We ran transition-state theory on r2SCAN+rVV10 on the reaction Hf(NMe2)4 → C8H23HfN4* + H* (by C-H scission; Hf(NMe2)4 = tetrakis(dimethylamido)hafnium) at a full inhibitor layer of 1-hexene (bound by BuCHCH2 → C6H11* + ½ H2; 3.4 per nm²) on clean tungsten (110) surface (in-plane cell area 1.48 nm², pressure of the gas 10 Pa) (remark: not checked against measurements; the inhibitors move aside, over an unknown barrier; with estimated vibrations) and found that its Arrhenius activation energy of the reaction from the adsorbed state (250 °C) is 1.41 eV, its log10 of the prefactor of the reaction from the adsorbed state in s⁻¹ (250 °C) is 8.5, its log10 of the rate constant of the reaction from the adsorbed state in s⁻¹ (250 °C) is -5.1, its log10 of the reverse rate constant in s⁻¹ (250 °C) is 4.3 and its log10 of the reaction probability per collision (250 °C) is -16.8. We ran transition-state theory on HSE06-D3(BJ)//r2SCAN+rVV10 on the reaction O-H* + Mn(iPr-amd)2 → O-Mn(iPr-amd)* + HiPr-amd (Mn(iPr-amd)2 = bis(N,N'-diisopropylacetamidinato)manganese) at a full inhibitor layer of (dimethylamino)trimethylsilane (bound by SiMe3(NMe2) + H* → SiC3H9* + C2H7N; 2.8 per nm²), less one molecule per cell, on amorphous SiO₂ with 4.1 OH/nm² (in-plane cell area 1.45 nm², pressure of the gas 10 Pa) (remark: not checked against measurements; crowded by its periodic images; one patch of a glass that a learned potential made; the slab has a lower form; with estimated vibrations) and found that its Arrhenius activation energy of the reaction from the adsorbed state (250 °C) is 0.63 eV and its log10 of the rate constant of the reaction from the adsorbed state in s⁻¹ (250 °C) is 4.2. We ran transition-state theory on r2SCAN+rVV10 on the reaction HfCp2Me2 → C12H15Hf* + H* (by C-H scission; HfCp2Me2 = bis(cyclopentadienyl)dimethylhafnium) at a full inhibitor layer of trimethoxy(propyl)silane (bound by Si(nPr)(OMe)3 → SiC6H15O3* + ½ H2; 1.9 per nm²), less one molecule per cell, on bare Ru(0001) (1.57 nm² cell, gas at 10 Pa) (remark: not checked against measurements; with estimated vibrations) and found that its Arrhenius activation energy of the reaction from the adsorbed state (250 °C) is 0.43 eV, its log10 of the prefactor of the reaction from the adsorbed state in s⁻¹ (250 °C) is 13.1, its log10 of the rate constant of the reaction from the adsorbed state in s⁻¹ (250 °C) is 8.9, its log10 of the reverse rate constant in s⁻¹ (250 °C) is 3.8 and its log10 of the reaction probability per collision (250 °C) is 0.0. When the reaction RuO4 → RuO3* + O* on clean copper (100) surface (in-plane cell area 1.01 nm², pressure of the gas 10 Pa) is calculated with transition-state theory on r2SCAN+rVV10 (remark: this method missed its lab check on sticking probabilities; a higher saddle may lie on the way; the path was followed in a higher electronic state), the Arrhenius activation energy of the reaction from the adsorbed state (250 °C) is 0.22 eV, the log10 of the prefactor of the reaction from the adsorbed state in s⁻¹ (250 °C) is 12.0, the log10 of the rate constant of the reaction from the adsorbed state in s⁻¹ (250 °C) is 9.8, the log10 of the reverse rate constant in s⁻¹ (250 °C) is 4.2 and the log10 of the reaction probability per collision (250 °C) is 0.0. We ran transition-state theory on rev-vdW-DF2//r2SCAN+rVV10 on the reaction Ru(tmm)(CO)3 → Ru(tmm)(CO)2* + CO* (Ru(tmm)(CO)3 = tricarbonyl(trimethylenemethane)ruthenium) at a full inhibitor layer of benzoic acid (bound by PhCOOH → C7H5O2* + ½ H2; 5.6 per nm²), less one molecule per cell, on pristine (100) surface of TiN (in-plane cell area 1.78 nm², pressure of the gas 10 Pa) (remark: not checked against measurements; from a constrained structure, not a true saddle; other bonds change too; with estimated vibrations) and found that its Arrhenius activation energy of the reaction from the adsorbed state (250 °C) is 4.31 eV, its log10 of the rate constant of the reaction from the adsorbed state in s⁻¹ (250 °C) is -30.3 and its log10 of the reaction probability per collision (250 °C) is -45.7. When the reaction Hf(NMe2)4 → Hf(NMe2)3* + NMe2* (Hf(NMe2)4 = tetrakis(dimethylamido)hafnium) on amorphous HfO2 with 6.7 F per nm² (1.19 nm² cell, gas at 10 Pa) is calculated with transition-state theory on r2SCAN+rVV10 (remark: this method missed its lab check on sticking probabilities; a lower path may exist; one patch of a glass that a learned potential made; the saddle may be that of another motion; the slab has a lower form), the Arrhenius activation energy of the reaction from the adsorbed state (250 °C) is 1.33 eV, the log10 of the prefactor of the reaction from the adsorbed state in s⁻¹ (250 °C) is 15.4, the log10 of the rate constant of the reaction from the adsorbed state in s⁻¹ (250 °C) is 2.6, the log10 of the reverse rate constant in s⁻¹ (250 °C) is -0.1 and the log10 of the forward rate per site in s⁻¹, ignoring the reverse reaction (250 °C) is 2.6.